## TiPt6In2 [P-3m1, #164]
DFT-r2SCAN results
V/N: 17 Å^3/atom

## Ti18Mo6N23 [Pmmm]
DFT-r2SCAN results
density: 6.38 g/cm3
energy above the convex hull of competing phases: 35 meV atom⁻¹
cohesive energy per atom: 6.43 eV atom⁻¹
N(EF): 0.35 per eV per atom

## LiFeSiO4 [Pnma, #62]
DFT-HSE06 results
V/N: 10 Å^3/atom

## Ni4TlPb4Bi8 [Pm]
DFT-r2SCAN results
adsorption energy E_ads of H at the r2SCAN level: 0.49 eV

## Ba3Sr3Lu2Ir2O12 [R32, #155]
DFT-HSE06 results
calculated Eg^dir: 3.55 eV
calculated electronic band gap Eg with SOC included: 3.39 eV

## Fe2PdAu [Pmma, #51]
DFT-r2SCAN results
total magnetic moment per atom: 1.6 μB/atom

## Co4GeP3 [P21/m, #11]
DFT-r2SCAN results
calculated band-gap energy: 0.0 eV

## Ba2MgCl6 [P-3]
r2SCAN+rVV10 results
V/N: 25 Å^3/atom

## Rb6BaCa4Zr3O14 [C2/m, #12]
an optimally tuned hybrid (PBE-based, with a spin-orbit correction) results
calculated difference between the minimum direct gap and the fundamental gap with the optimally tuned hybrid functional: 0.02 eV

## LaPrNi8Ru2 [Pmm2, #25], (100) facet
DFT-r2SCAN results
specific surface energy: 1.7 J/m²

## Ti4Ru2RhPb2 [I4/mmm, #139]
DFT-r2SCAN results
total magnetic moment per atom: 0.2 μB/atom

## Mg3GeTe [P4/nmm, #129]
r2SCAN+rVV10 results
total magnetic moment per atom: 0.0 μB/atom